[r2SCAN+D3(BJ)-ATM] CdZnSeTe (P1), neutral Zn vacancy (site 2 of 4), 32-atom cell: calculated widest DOS gap near the Fermi level EF = 1.279 eV, calculated gap between the highest occupied and lowest unoccupied levels = 0.000 eV